Calculated properties

We ran rVV10 on substitutional Pb on the Se site (site 2 of 2) in selenium(IV) oxide (SeO₂) in Pmc2₁ (doped with 6.25% lead) and found that its mean distance from the doped site to its 3 nearest neighbours is 2.214 Å and its change in volume per atom is 2.675 %.